Computed values

r²SCAN run on Ta3NbV (100) (space group C2/m, no. 12), film thickness 13.2 Å finished: density of states within about 0.2 eV of the Fermi level = 1.446 states/eV per atom
HSE06 run on Ti2NiZn5 (space group I4/mmm, no. 139) finished: calculated band gap = 0.00 eV
vdW-DF3-opt1 run on CuZrP2 (space group P4/nmm, no. 129), Au(Cu), 1 in every 8 substituted (remark: doubtful: it includes the strain energy of another functional's geometry) finished: substitution energy = 0.91 eV
HSE06 run on Hg2ZnSeTe2 (space group P3m1, no. 156), V(Hg)^{×} (next to 1 Se and 3 Te), supercell of 24 atoms finished: calculated widest gap near the Fermi level = 0.378 eV, calculated gap between filled and empty levels = 0.000 eV
r²SCAN+SOC run on SrMg6Zn4 (space group P-6m2) (remark: doubtful) finished: density of states within about 0.4 eV of the Fermi level = 0.340 states/eV per atom
HSEsol run on KSmF4 (space group Pnma), (001) surface, 15.3 Å film finished: ionization energy = 7.79 eV
HSE06 run on MoCo3Ni4 (space group I4/mmm, no. 139) finished: calculated band gap = 0.00 eV
PET-OMat-S (machine-learned potential) run on Fe4Co3Ni9 (space group R-3m, no. 166) finished: bulk modulus = 170 GPa
HSE06 run on Sc2Pt3CuSi4 (space group P-4m2) finished: density of states within about 0.4 eV of the Fermi level = 0.366 states/eV per atom
PBEsol run on YMn2PN (space group Cmcm, no. 63), Lu(Y), 1 in every 6 substituted finished: lattice constant a = 3.558 Å, lattice constant b = 10.30 Å, lattice constant c = 6.656 Å, mean distance from the doped site to its 4 nearest neighbours = 2.445 Å, change in volume per atom = -0.513 %
HSE06+D3(BJ) run on HgO (space group P3_221, no. 154), Al(Hg), 1 in every 12 substituted finished: calculated widest gap near the Fermi level = 1.392 eV, calculated gap between filled and empty levels = 0.000 eV; vs observed: undoped HgO (Pnma): band gap = 2.21 eV (300 K)
HSE06 run on Mg2RhAu (110) (space group P4/mmm, no. 123), film thickness 6.9 Å finished: work function = 4.18 eV